Within PBEsol, the (001) surface of MnRhP in Pnma (3.5 Å film) is found to have a γ_surf of 1.9 J/m^2.

Within vdW-DF3-opt1, tetragonal Ti2RhSi2(100) surface in P4/mbm, no. 127 (12.2 Å film) (remark: doubtful: it includes the strain energy of another functional's geometry) is found to have a γ_surf of 2.5 J/m^2.